Within r²SCAN, a 4H-SiC channel with a Ta0.7La0.3O1.89N0.21 dielectric (remark: a learned potential made the glass) is found to have a dielectric layer mass density of 7.09 g/cm³ and a gate dielectric optical permittivity ε_opt of 4.22.
MgSe/InAs on InAs0.75P0.25(110) was studied in HSE06 + SOC (remark: this method failed a lab check: barrier for electrons), where its CBM of the second layer relative to the first layer equals -1.20 eV.
Cc Cu2GeS3(010) on R-3m KTbS2(10-11) was studied in r2SCAN+rVV10 with HSE06 band edges (remark: 4f levels left out), where its VBM of the film relative to the substrate equals 1.29 eV and its CBM of the film relative to the substrate equals -0.617 eV.
Within r2SCAN+rVV10 with HSE06 band edges, Fm-3m RbBr(100) covered by Pa-3 MgTe2(100) is found to have a VBM of the film relative to the substrate of 1.46 eV and a CBM of the film relative to the substrate of -2.16 eV.
P-3m1 Rb2PtC2(11-20) covered by R-3c Ga2O3(10-11), fit 2 was studied in r2SCAN+rVV10 with HSE06 band edges, where its VBM of the film relative to the substrate equals -3.61 eV and its CBM of the film relative to the substrate equals -0.467 eV.
Within r2SCAN+rVV10 with HSE06 band edges, a film of P4/mmm TiAl(101) on P-3m1 SrMg2As2(0001) (remark: this method failed a lab check: a barrier's change between two metals on one substrate) is found to have an electron injection barrier of 0.445 eV and a hole injection barrier of 1.41 eV.
C2/m Ga2O3(100) covered by P212121 BaSiO3(001) was studied in r2SCAN+rVV10 with HSE06 band edges, where its VBM of the film relative to the substrate equals -0.185 eV and its CBM of the film relative to the substrate equals 2.11 eV.
Within r2SCAN+rVV10 with HSE06 band edges, a film of Fm-3m Cu(100) on P63mc MgTe(11-20), fit 2 (remark: this method failed a lab check: a barrier's change between two metals on one substrate) is found to have an electron injection barrier of 1.20 eV and a hole injection barrier of 1.92 eV.